First-principles data

1. BrCN (P4/nmm): DFT-LDA cell volume per atom 20.5 A^3/atom
2. Co2Ga2Sn (P-3m1): SG4 electronic DOS in a window of about ±0.2 eV centered on the Fermi energy 0.724 states/eV per atom
3. MgRu4Ti3 (R-3m), ε_biax = +2% in the (0001) plane: HSE cell volume per atom 14.6 A^3/atom
4. AuGe2Pd8 (C2/m): SOGGA computed electronic band gap 0.00 eV